Simulation summary

Q: What does r²SCAN give for Mg2HgZn2Se5 in I-4m2, no. 119?
A: The theoretical lowest direct band-gap energy E_dir is 1.405 eV.

Q: What does GGA-PBEsol give for La4PtAu3Ge8 in Cm, no. 8?
A: The heat of formation is -0.78 eV per atom.

Q: What does r2SCAN+rVV10 give for a neutral Te-on-Pd antisite defect (site 3 of 5) in CrPd14Te in P4/mmm, no. 123 (32-atom cell) (remark: doubtful)?
A: The cell spin magnetic moment is 6.608 μB.

Q: What does HSE06 give for TaWC2 in P-6m2, no. 187?
A: The theoretical bandgap is 0.00 eV.